Calculated properties

At the r2SCAN meta-GGA level, S substituting for Si at the metastable form of the coincidence interface of C54 TiSi2(001) with N-terminated TiN(111) (one solute atom per 1.38 nm², matched at 7:19 surface cells, rotated by 4.2°, TiN strained by -3.1% and -3.6%, with a the shortest axis and c the longest) (remark: not checked against measurements; an idealized interface, with no sites tried inside the TiN; the clean interface may be only metastable) shows an E<sub>seg</sub> at the most stable segregation site, relative to a substitutional site in bulk TiSi<sub>2</sub> (negative if bound) of -0.93 eV.
According to r2SCAN meta-GGA, Al substituting for Ti at the coincidence interface of C54 TiSi2(001) with Ta-terminated WC-type TaN(0001) (substituting on the most open Ti site, one solute atom per 1.38 nm², matched at 7:19 surface cells, rotated by 4.2°, TaN strained by -1.2% and -1.8%, with a the shortest axis and c the longest) (remark: not checked against measurements; an idealized interface, with no sites tried inside the TaN; the host has moments that may be an artifact) has a solute segregation energy, referenced to a substitutional site in bulk TiSi<sub>2</sub> (negative values favour segregation) of -1.93 eV.
At the RPBE level, C54 TiSi<sub>2</sub> with C substituted on Si sites at the (113) twin boundary (0.72 nm² of boundary area per solute atom, cell axes in order of increasing length a, b, c) (remark: not checked against measurements; the solute relaxes over 1 Å off that site) shows an E<sub>seg</sub> at the most stable segregation site, relative to a substitutional site in bulk TiSi<sub>2</sub> (negative if bound) of -1.64 eV.
At the RPBE level, P substituting for Si at the coincidence interface of C54 TiSi2(001) with Si-terminated 3C-SiC(111) (a single solute atom per 0.59 nm², 3:7 in-plane cell ratio, misoriented by 10.7°, SiC strained 1.6%/1%, shortest axis taken as a and longest as c) (remark: not checked against measurements; an idealized interface, with no sites tried inside the SiC) shows an E<sub>seg</sub> at the most stable segregation site, relative to a substitutional site in bulk TiSi<sub>2</sub> (negative if bound) of -0.13 eV.
According to r2SCAN meta-GGA, substitutional Cl on the Si site at the coherent C54 TiSi<sub>2</sub>(001)/O-terminated α-quartz SiO<sub>2</sub>(0001) interface (substituting for Si 1.4 Å from the interface plane, one solute atom per 0.59 nm², matched at 1:1 surface cells, rotated by 0.1°, SiO2 strained by -2.9% and -3.4%, with a the shortest axis and c the longest) (remark: not checked against measurements; an idealized interface, with no sites tried inside the SiO2) has a solute segregation energy, referenced to a substitutional site in bulk TiSi<sub>2</sub> (negative values favour segregation) of -1.49 eV.
According to r²SCAN+rVV10, Si substituting for Ti at the coincidence interface of C54 TiSi2(001) with two sheets of graphene (substituting for Ti 1.6 Å from the interface plane, one antisite atom per 0.59 nm², matched at 1:4 surface cells, rotated by 0.1°, graphene strained by -2.8% and -3.4%, with a the shortest axis and c the longest) (remark: not checked against measurements; an idealized interface, with no sites tried inside the graphene) has a solute segregation energy, referenced to a substitutional site in bulk TiSi<sub>2</sub> (negative values favour segregation) of -2.25 eV.
At the r2SCAN meta-GGA level, As substituting for Si at the coincidence interface of C54 TiSi2(001) with Ru(0001) (substituting on the most compressed Si site, one solute atom per 0.79 nm², matched at 1:3 surface cells, rotated by 29.9°, Ru strained by 2% and 1.4%, with a the shortest axis and c the longest) (remark: not checked against measurements; an idealized interface, with no sites tried inside the Ru) shows a solute segregation energy, referenced to a substitutional site in bulk TiSi<sub>2</sub> (negative values favour segregation) of 0.49 eV.